MgZnSn2As4 (space group I-4) was studied in r2SCAN+rVV10, where its root-mean-square displacement of Mg along one axis at 0 K equals 0.060 Å, its root-mean-square displacement of Zn along one axis at 0 K equals 0.050 Å, its root-mean-square displacement of Sn along one axis at 0 K equals 0.039 Å and its root-mean-square displacement of As along one axis at 0 K equals 0.043 Å.
Within r2SCAN+rVV10, alpha-GeTe (space group R3m) is found to have a root-mean-square displacement of Ge along one axis at 0 K of 0.049 Å and a root-mean-square displacement of Te along one axis at 0 K of 0.040 Å.
Within r²SCAN, magnesium germanium nitride (space group Cm) is found to have a root-mean-square displacement of Mg along one axis at 0 K of 0.049 Å, a root-mean-square displacement of Ge along one axis at 0 K of 0.033 Å and a root-mean-square displacement of N along one axis at 0 K of 0.050 Å.
Within r2SCAN+rVV10, HgZnSeS (space group R3m) is found to have a root-mean-square displacement of Hg along one axis at 0 K of 0.048 Å, a root-mean-square displacement of Zn along one axis at 0 K of 0.050 Å, a root-mean-square displacement of Se along one axis at 0 K of 0.044 Å and a root-mean-square displacement of S along one axis at 0 K of 0.054 Å.
AgBi2RhO6 (space group R3) was studied in r²SCAN, where its root-mean-square displacement of Ag along one axis at 0 K equals 0.048 Å, its root-mean-square displacement of Bi along one axis at 0 K equals 0.031 Å, its root-mean-square displacement of Rh along one axis at 0 K equals 0.032 Å and its root-mean-square displacement of O along one axis at 0 K equals 0.061 Å.
ZrP2Se6 (space group R3) was studied in r2SCAN+rVV10, where its root-mean-square displacement of Zr along one axis at 0 K equals 0.041 Å, its root-mean-square displacement of P along one axis at 0 K equals 0.047 Å and its root-mean-square displacement of Se along one axis at 0 K equals 0.048 Å.
Within r²SCAN, BaF3 (space group Pmmn) is found to have a root-mean-square displacement of Ba along one axis at 0 K of 0.039 Å and a root-mean-square displacement of F along one axis at 0 K of 0.077 Å.
Within r2SCAN+rVV10, In3AsP2 (space group Cc) is found to have a root-mean-square displacement of In along one axis at 0 K of 0.041 Å, a root-mean-square displacement of As along one axis at 0 K of 0.042 Å and a root-mean-square displacement of P along one axis at 0 K of 0.049 Å.
Within r²SCAN, SrTiGe2O7 (space group C2) is found to have a root-mean-square displacement of Sr along one axis at 0 K of 0.041 Å, a root-mean-square displacement of Ti along one axis at 0 K of 0.039 Å, a root-mean-square displacement of Ge along one axis at 0 K of 0.035 Å and a root-mean-square displacement of O along one axis at 0 K of 0.058 Å.
Ba2InAlTe5 (space group Cmc2_1) was studied in r2SCAN+rVV10, where its root-mean-square displacement of Ba along one axis at 0 K equals 0.043 Å, its root-mean-square displacement of In along one axis at 0 K equals 0.045 Å, its root-mean-square displacement of Al along one axis at 0 K equals 0.055 Å and its root-mean-square displacement of Te along one axis at 0 K equals 0.043 Å.
ZnSnAs2 (space group P-4m2) was studied in r2SCAN+rVV10, where its root-mean-square displacement of Zn along one axis at 0 K equals 0.049 Å, its root-mean-square displacement of Sn along one axis at 0 K equals 0.039 Å and its root-mean-square displacement of As along one axis at 0 K equals 0.042 Å.
Within r²SCAN, Zn(IO3)2 (space group P21) is found to have a root-mean-square displacement of Zn along one axis at 0 K of 0.046 Å, a root-mean-square displacement of I along one axis at 0 K of 0.036 Å and a root-mean-square displacement of O along one axis at 0 K of 0.065 Å.